| Formula | Symmetry | Theory | Hole mass (harmonic mean over directions) [m_e] |
|---|---|---|---|
| Ba3O2Se | P-3m1 | r2SCAN | 0.841 |
| Ga6InN8Sc | R-3m | PBE | 0.671 |